Calculations on an In atom (bonded to 5 O; 3.67 Å from the defect) at interstitial H (charge -1; as H on metal; nearest metals In at 1.9 Å, In at 2.0 Å, In at 3.6 Å, In at 3.7 Å and In at 3.7 Å) in low-density amorphous InGaZnO4 (5.53 g/cm³) with r2SCAN (remark: not checked against measurements; a learned potential made the glass; usually not the lowest form at this charge; without the cell's charged background, about 0.2 eV higher per unit of positive charge; with the core hole its sign may differ) yield an In 1s XPS binding energy shift (initial-state approximation) referenced to the mean of all In sites in the defect-free film of -0.34 eV and an initial-state In 1s core-level binding energy shift relative to the same atom in the defect-free structure of 0.00 eV.